monoclinic ZrO2 [P21/c], Ga on Zr's site next to N on O's site, charge -1, spin 1/2, on the O site with 3 Zr at a mean 2.09 Å, about C1 symmetry, nucleus: Zr with 6 O at 2.05 to 2.30 Å and 1 N at 2.21 Å, 2.21 Å from the atom with the most spin
functional: PBEsol on HSE06 geometries
remark: this charge is never the stable one; the isotropic part is numerically unsure by about 3 MHz; the isotropic part lacks core polarization
isotropic ⁹¹Zr hyperfine coupling a: 12.7 MHz